Calculated properties

At the r²SCAN+rVV10+SOC level, the (110) surface of Zr5Zn (P4/mmm) (6.7 Å film) shows a N(E) within ~0.2 eV of E_F of 1.365 states/eV per atom.

According to r2SCAN meta-GGA, the yttrium indium oxide Y₃InO (P6₃/mmc, no. 194) has a cell length a of 6.799 Å and a lattice parameter c of 5.569 Å.

According to HSE06 hybrid DFT, Ca replacing Sr (Ca_Sr) in Sr-Mg-Pt-Zn compound SrMgPt₂Zn (I-4m2, no. 119) (1-in-5 replacement) has a N(E) within ~0.4 eV of E_F of 0.285 states/eV per atom.

According to HSE06 hybrid DFT, the (11-20) facet of Sr-Bi compound Sr₃Bi₂ (P-3m1, no. 164) (d_slab = 14.1 Å) has an electron affinity of 3.0 eV.

According to PET-OMat-S (machine-learned potential), the Zr-Ru-Co-Ga compound ZrRuCoGa (F-43m, no. 216) has a polycrystalline longitudinal elastic wave velocity v_l of 5.625 km s⁻¹, a shear sound speed (polycrystalline) of 2.972 km s⁻¹ and an elastic-constant Debye temperature T_D of 402.9 K.

According to vdW-DF3-opt1, neutral interstitial Mg (Mgᵢ) in Rb-Mg-Bi compound RbMg₄Bi₃ (P4/mmm, no. 123) (32 atoms per supercell) has a calculated E_LUMO − E_HOMO of 0.000 eV.

At the r2SCAN meta-GGA level, the Y-Cu-Pd-Au compound Y₉Cu₂Pd₂₂Au₃ (P1, no. 1) (large pair separation) shows a N(E) within ~0.4 eV of E_F of 0.393 states/eV per atom and a pair association energy (negative favors association) of 0.086 eV.

According to HSE06 hybrid DFT, Ru replacing Ti (Ru_Ti) in orthorhombic perovskite BaTiO₃ (1-in-6 replacement) (remark: doubtful: the cell isn't fully relaxed) has a substitution energy E_sub of 6.8 eV.

According to GAM, a neutral Ga-site vacancy (V_Ga) (next to 4 N) in Ga₃N₂As (P6₃mc, no. 186) (48 atoms per supercell) has a calculated E_LUMO − E_HOMO of 0.000 eV.

At the r²SCAN+rVV10 level, Ta replacing Ca (Ta_Ca) in scheelite-type CaMoO₄ (I4₁/a, no. 88) (1-in-4 replacement) shows a net spin magnetization integrated over the cell of 3 μB.

According to DFT (PBEsol), the (110) surface of Rh2CoAl3 (P4/mmm) (8.3 Å film) has a N(E) within ~0.2 eV of E_F of 0.476 states/eV per atom, a spin polarization near the Fermi level of -15.05 % and a largest local spin magnetic moment μ_spin of 0.356 μB.

According to vdW-DF2, Ca replacing Sr (Ca_Sr) (site 1 of 2) in lithium strontium ruthenium oxide LiSr₃Ru₂O₉ (P-3, no. 147) (1-in-9 replacement) has a N(E) within ~0.4 eV of E_F of 0.607 states/eV per atom.

At the DFT-LDA level, a neutral Si-site vacancy (V_Si) (site 3 of 9) in Sn₂GeSi₉ (P3m1, no. 156) (48-atom supercell, referenced to the pure elements) (remark: doubtful: it includes the strain energy of another functional's geometry) shows a formation energy E_f of 1.6 eV.

At the HSE06 hybrid DFT level, the (101) facet of V-W-Cr compound V₅W₄Cr (P4/mmm, no. 123) (d_slab = 11.8 Å) shows a N(E) within ~0.2 eV of E_F of 0.600 states/eV per atom.

According to HSE06 hybrid DFT, a neutral Zr vacancy in Zr2InAl (P4/mmm) (32-atom cell) (remark: doubtful: the average over energy may be far from the value at the Fermi level itself, and can even change the other way) has a N(E) within ~0.4 eV of E_F of 0.492 states/eV per atom.

According to r2SCAN meta-GGA, a neutral O-site vacancy (V_O) in SrTeO₄ (I4₁/a, no. 88) (24-atom supercell, referenced to the pure elements) has a formation energy E_f of 1.4 eV.